Simulation summary

DFT (r2SCAN) predicts that Ga2SeTe2 (space group Imm2) (+2% (001) biaxial strain) has a cell volume per atom of 30.9 Å3/atom.
DFT (r2SCAN) gives cubic perovskite BaMoO3 (+3.6% (001) biaxial strain) a theoretical energy gap of 0.00 eV.